Computed values

Task: estimate the r2SCAN molecular dynamics result for a lattice As atom given an initial recoil energy in AlAs (aluminum arsenide) (F-43m) (one 17.2 eV recoil event along [0.75 0.4 1] in a 144-atom cell at 0 K, 4-fold coordinated by Al, launched 54° from the vector to a bonded neighbour, initial line of flight passing 1.4 Å from the As atom 3.8 Å ahead).
Answer: time of the highest potential energy 149.0 fs, distance of the struck atom from its site (at the highest potential energy) 4.91 Å, closest Al-Al approach in the cell 2.46 Å, closest Al-As approach in the cell 2.11 Å and closest As-As approach in the cell 2.10 Å

Task: estimate the r2SCAN molecular dynamics result for a recoiling Ga atom in GaSb (F-43m) (bonded to 4 Sb, 144-atom cell at 0 K, kicked about 3° off [110], 38° from pointing at a bonded neighbour, on a line that passes 0.2 Å from the Ga atom 4.3 Å ahead, one trajectory after a recoil of 8.29 eV).
Answer: time of the highest potential energy 218.8 fs, distance of the struck atom from its site (at the highest potential energy) 4.16 Å, closest Ga-Ga approach in the cell 2.58 Å, closest Ga-Sb approach in the cell 2.08 Å and closest Sb-Sb approach in the cell 3.06 Å